First-principles data

According to PBEsol, SnCaS₂ in P4/mmm has a bulk modulus B_0 of 62 GPa.

According to PET-OMAD-S (machine-learned potential), MgSc3S in Pm-3m has a bulk modulus B_0 of 68 GPa.

According to PET-OMat-S (machine-learned potential), NiMnSe₃ in R3̄ has a bulk modulus B_0 of 72 GPa.

At the PET-OMat-S (machine-learned potential) level, CoIr₂Sc in C2/m shows a bulk modulus B_0 of 212 GPa.

According to SevenNet-0 (machine-learned potential), KNiCl₃ (potassium nickel trichloride) in C2/m (remark: doubtful: it relaxed to a cell whose proportions differ from the given one's by over 8%) has a bulk modulus B_0 of 10 GPa.

According to PBEsol, Cu₂LiKBr₄ in I222 has a bulk modulus B_0 of 12 GPa.

According to PBEsol, AgCoRuNb in Pmmm has a bulk modulus B_0 of 227 GPa.

According to PBEsol, GaNiTa in P6̄m2 has a bulk modulus B_0 of 201 GPa.

At the r²SCAN level, Co₄IrTi in F4̄3m (remark: doubtful) shows a bulk modulus B_0 of 226 GPa.

According to MACE-MPA-0 (machine-learned potential), LiNa₃S₄ in C222 has a bulk modulus B_0 of 28 GPa.

According to PBEsol, Sc2Ta3C4 in C2/m has a bulk modulus B_0 of 217 GPa.

At the PET-OMat-S (machine-learned potential) level, Al₂TaTiC₄ in C2/m shows a bulk modulus B_0 of 211 GPa.

At the MACE-MPA-0 (machine-learned potential) level, SnSi₅Ge₈ in Cm shows a bulk modulus B_0 of 72 GPa.

According to PBEsol, W₃Nb₂Si₃C₈ in P3m1 has a bulk modulus B_0 of 219 GPa.

According to PET-OMAD-S (machine-learned potential), Sc₅GeSe₃S₂ in Cm has a bulk modulus B_0 of 71 GPa.

According to PET-OMAD-S (machine-learned potential), Ga₂AlInP₃Sb in Pm has a bulk modulus B_0 of 66 GPa.

At the EAM (force field) level, Co4Ni3Pt2Cu in Cm shows a bulk modulus B_0 of 195 GPa.

According to EAM (force field), PdCo₃ in Pm3̄m has a bulk modulus B_0 of 174 GPa.

According to PET-OMat-S+D3(BJ) (machine-learned potential), SnZrS₂Se₂ in Pmn2₁ has a bulk modulus B_0 of 35 GPa.

According to PET-OMat-S (machine-learned potential), MnLiKCl₆ in P312 has a bulk modulus B_0 of 14 GPa.

According to r²SCAN+rVV10, Sn₂W₂TeS₇ in P1 has a bulk modulus B_0 of 34 GPa.

At the PBEsol level, Ga₅Mg₆N in R3̄c shows a bulk modulus B_0 of 57 GPa.

According to r²SCAN, CuNaRbAs in P2₁/m has a bulk modulus B_0 of 17 GPa.

According to PBEsol, NiPd₂ in C2/m has a bulk modulus B_0 of 204 GPa.